{"compound": "FeNb5(100)", "space_group": "No. 65", "system": "4.5 Å film", "method": "PBEsol", "calculated band gap [eV]": 0.0}
{"compound": "Cr2Mn", "space_group": "P-3m1", "system": "(11-20) surface, 9.8 Å film", "method": "HSE06", "calculated band gap [eV]": 0.0}
{"compound": "Bi3SbTe6(010)", "space_group": "No. 11", "system": "6.5 Å film", "method": "PBEsol", "calculated band gap [eV]": 0.0}
{"compound": "TaPtSe3Te", "space_group": "Cm", "system": "sheet, 3 layers", "method": "MS0", "calculated band gap [eV]": 0.0}
{"compound": "PdAg4Zn5", "space_group": "P4/mmm", "system": "(101) surface, 9.1 Å film", "method": "HSE12s", "calculated band gap [eV]": 0.0}
{"compound": "TiAl2", "space_group": "Pmmn", "system": "(010) surface, 5.6 Å film", "method": "LDA", "calculated band gap [eV]": 0.0}
{"compound": "TiCoSi", "space_group": "P21/m", "system": "(010) surface, 7.3 Å film", "method": "r2SCAN", "calculated band gap [eV]": 0.0}
{"compound": "magnesium carbodiimide(110)", "space_group": "No. 122", "system": "15.8 Å film", "method": "HISS", "remark": "doubtful: the cells may differ in a second way, such as a distortion that only some of them made, so their differences needn't come from the stated change", "calculated band gap [eV]": 6.0}
{"compound": "Sr4SbBr5(010)", "space_group": "No. 12", "system": "4.6 Å film", "method": "HSE06", "calculated band gap [eV]": 2.2}
{"compound": "Al5CuNi2Ti2(100)", "space_group": "No. 127", "system": "13.0 Å film", "method": "HSE12", "calculated band gap [eV]": 0.0}
{"compound": "LiAlTe2", "space_group": "I-42d", "system": "(110) surface, 20.2 Å film", "method": "HSE06", "calculated band gap [eV]": 2.9}
{"compound": "disodium peroxide(010)", "space_group": "No. 71", "system": "14.5 Å film", "method": "HSE06", "calculated band gap [eV]": 3.0}
{"compound": "Sn2Pb3Se4Te(11-20)", "space_group": "No. 160", "system": "8.6 Å film", "method": "LDA", "calculated band gap [eV]": 0.8}
{"compound": "ZrSc2N2", "space_group": "No. 166", "method": "r²SCAN+SOC", "calculated band gap [eV]": 0.0}
{"compound": "Sn2HfS6", "space_group": "No. 162", "system": "freestanding sheet, 1 layer", "method": "HISS", "calculated band gap [eV]": 2.4}
{"compound": "Zn3CuAg2(010)", "space_group": "No. 65", "system": "19.0 Å film", "method": "HSE06", "calculated band gap [eV]": 0.0}